First-principles data

tetragonal InPd₂La₂ (P4/mbm, tetragonal), neutral La on the Pd site (La_Pd), 30-atom cell, from the pure elements by r2SCAN → ΔE_f 2.83 eV
Mg3TiTa3N8 (R-3m), neutral Mg interstitial, 30-atom cell, from the pure elements by rev-vdW-DF2 (remark: doubtful: it includes the strain energy of another functional's geometry) → ΔE_f -2.84 eV
tetragonal Cu₄CaAs₂ (P4₂/mnm, tetragonal) by MS0 → calculated E_gap 0.00 eV
tetragonal Cr₂ReO₆ (001) (P4₂/mnm, tetragonal), 9.0 Å film by HISS → largest on-site spin moment 2.590 μ_B
BiSO (I4/mmm), (100) surface, 7.8 Å film by r²SCAN+D3(BJ)-ATM → calculated E_gap 1.17 eV
cubic ZnLi₂Si (110) (F4̄3m, cubic), 6.3 Å film by optPBE-vdW (remark: doubtful: it includes the strain energy of another functional's geometry) → surface formation energy 0.79 J m⁻²
trigonal ordered In₀.₂₅Ga₀.₇₅P₀.₇₅Sb₀.₂₅ (112̄0) (P3m1, trigonal), 4.0 Å film by HSE06 → calculated E_g^dir 2.479 eV
Ta4W5Mo (P4/mmm) by EAM (force field) → lowest q = 0 optical phonon frequency ν_opt (minus sign if imaginary) 52.32 cm-1